Computed values

PET-MAD-S 1.6 (machine-learned potential) predicts that Ti2NbVSi4 [Pmmm] (+3% biaxial strain in the (001) plane) has a strain energy per atom of 13.06 meV per atom and an average of the two in-plane principal stresses (tension taken as positive) of 4.767 GPa.